Calculated properties

At the r²SCAN level, MnSeTe [No. 216] shows a states at the Fermi level of 0.15 per eV per atom.

According to r²SCAN, Mg$_{4}$PtSi$_{2}$ [No. 166] has a states at the Fermi level of 0.38 per eV per atom.

According to r²SCAN, Al$_{2}$Cr [No. 63] has a states at the Fermi level of 0.29 per eV per atom.

According to r²SCAN+rVV10, Rb2AgPbCl6 [P21/c] has a states at the Fermi level of 0.16 per eV per atom.

According to r²SCAN, Ti3CO [C2/c] has a states at the Fermi level of 0.59 per eV per atom.

According to r²SCAN, Pt$_{4}$Zn$_{3}$Zr$_{2}$ [No. 12] has a states at the Fermi level of 0.30 per eV per atom.

According to r²SCAN, Au$_{2}$Mg$_{2}$Pd [No. 12] has a states at the Fermi level of 0.24 per eV per atom.

According to r²SCAN+rVV10, Ba$_{6}$HI$_{3}$Pt$_{2}$ [No. 12] has a states at the Fermi level of 0.71 per eV per atom.

At the r²SCAN level, MoTiV$_{14}$ [No. 65] shows a states at the Fermi level of 1.29 per eV per atom.

According to r²SCAN, AuGe$_{13}$PSi$_{17}$ [No. 6] has a states at the Fermi level of 0.077 per eV per atom.

According to r²SCAN+rVV10, CaInTe$_{2}$ [No. 123] has a states at the Fermi level of 0.28 per eV per atom.

At the r²SCAN level, La$_{4}$RhSn$_{2}$ [No. 11] shows a states at the Fermi level of 0.43 per eV per atom.

According to r²SCAN, Ga$_{5}$Ta$_{2}$ [No. 127] has a states at the Fermi level of 0.33 per eV per atom.

According to r²SCAN, Au$_{5}$Ba$_{12}$O$_{2}$ [No. 12] has a states at the Fermi level of 0.73 per eV per atom.

At the r²SCAN level, Cu$_{10}$LaZr [No. 47] shows a states at the Fermi level of 0.68 per eV per atom.

At the r²SCAN+rVV10 level, Br$_{6}$La$_{4}$Si [No. 55] shows a states at the Fermi level of 0.38 per eV per atom.

According to r²SCAN, Co$_{2}$IrSc$_{5}$ [No. 140] has a states at the Fermi level of 0.64 per eV per atom.

At the r²SCAN level, Ca2RhCuGa [Imm2] shows a states at the Fermi level of 0.46 per eV per atom.

At the r²SCAN level, B2 MgY shows a states at the Fermi level of 1.20 per eV per atom.

According to r²SCAN, SrPt5Al2 [Immm] has a states at the Fermi level of 0.29 per eV per atom.

According to r²SCAN, Ge$_{2}$SnY$_{2}$ [No. 127] has a states at the Fermi level of 0.38 per eV per atom.

At the r²SCAN level, Ba$_{3}$Cu$_{2}$ [No. 127] shows a states at the Fermi level of 0.57 per eV per atom.

According to r²SCAN, AlMg [No. 123] has a states at the Fermi level of 0.37 per eV per atom.

At the r²SCAN level, BeIr$_{2}$Ti [No. 225] shows a states at the Fermi level of 0.018 per eV per atom.

According to r²SCAN, GdIrGe [Pnma] has a states at the Fermi level of 0.39 per eV per atom.

At the r²SCAN level, CoRu [Pmma] shows a states at the Fermi level of 0.98 per eV per atom.

According to r²SCAN, CrPd15Cu4 [P4/mmm] has a states at the Fermi level of 1.18 per eV per atom.

At the r²SCAN level, PrNi2Sb2 [I4/mmm] shows a states at the Fermi level of 0.36 per eV per atom.

According to r²SCAN, AlB$_{8}$Ni$_{9}$ [No. 63] has a states at the Fermi level of 0.46 per eV per atom.

At the r²SCAN level, FeHfV [No. 74] shows a states at the Fermi level of 0.61 per eV per atom.

According to r²SCAN, Cu$_{13}$Si$_{2}$ [No. 2] has a states at the Fermi level of 0.27 per eV per atom.

At the r²SCAN level, Ag$_{3}$Ba$_{6}$Cu [No. 11] shows a states at the Fermi level of 0.67 per eV per atom.